Calculated properties

Ni2MnRhSe8 [C2/m], P = 1 GPa by rVV10 (remark: not the ground state) => net magnetic moment 0.21 μB per atom